formula  symmetry  case  functional  result
HfV₂WO₁₀  P4, no. 75  -  r2SCAN+rVV10  V/N 12.9 Å³ per atom
ordered Sc₀.₂₅Ga₀.₂₅Al₀.₅N  P3m1, no. 156  -  r2SCAN  calculated lowest direct band-gap energy E_dir 3.553 eV
Sn₃Ge₃S₄Te₂  Cm, no. 8  -  PBEsol  mass per unit volume 5.508 g cm⁻³; mean nearest-neighbor separation 2.653 Å; unit cell dimension a 17.78 Å; lattice constant b 4.046 Å; c 8.182 Å; lattice angle β of the conventional cell 101.2 deg
Sc2Ti3Ir  R-3m  -  PBEsol  compression modulus 116 GPa
Cu4ZnAl  C2/m  -  BEEF-vdW  DOS near E_F (about ±0.2 eV) 0.276 states/eV per atom
Ba₃NAs  P6₃/mmc, no. 194  -  r2SCAN+SOC  m_e* 0.35 m_e
Si3C  C2/m  +1.5% biaxial strain in the (001) plane  Tersoff (force field)  lowest zone-centre optic mode frequency (negative when imaginary) 151.8 cm⁻¹
RbAgSb₂S₄  C2, no. 5  -  MACE-MPA-0 (machine-learned potential)  V/N 33.0 Å³ per atom